Simulation summary

DFT (r2SCAN) run on amorphous ternary oxide containing indium and gallium in a mole ratio of 1 to 1, In atom (neighbours O at 2.07, 2.13, 2.21, 2.23, 2.27 and 2.30 Å; nearest metal Ga at 3.02 Å; 4.58 Å from the defect) at an O vacancy with one H 3.1 Å away (charge 0; as H on metal; the missing O was bonded to 1 In and 2 Ga; the metals nearest to the vacant site are Ga at 1.9 Å, Ga at 2.2 Å, In at 2.2 Å, Ga at 2.6 Å and Ga at 3.5 Å) (remark: not checked against measurements; a learned potential made the glass; it may ionize in a larger cell; this method's Ga and In couplings were 30 to 70% too small in two measured radicals; the isotropic part lacks core polarization; this form is never the stable one in HSE06) finished: isotropic ¹¹⁵In hyperfine coupling = 135 MHz, principal ¹¹⁵In hyperfine value (smallest in size) = 133 MHz, principal ¹¹⁵In hyperfine value (middle in size) = 133 MHz, principal ¹¹⁵In hyperfine value (largest in size) = 138 MHz